Computed values

When a surface O atom (bonded to Si, and to Si of the adsorbate; 0.4 Å below the adsorbate-free surface's top heavy atom) beside the adsorbed product of the step O-H* + SiH2(NHtBu)2 → O-SiH2(NHtBu)* + tBuNH2 on amorphous SiO2 with 4.1 OH per nm² (coverage 0.69 per nm²) is calculated with r2SCAN+rVV10 (remark: one small patch, and a learned potential made the glass; the surface is metastable, as it has a lower form; the product may have lower forms), the internuclear distance of the oxygen-silicon bond is 1.61 Å and the d(O–Si_ads) is 1.64 Å.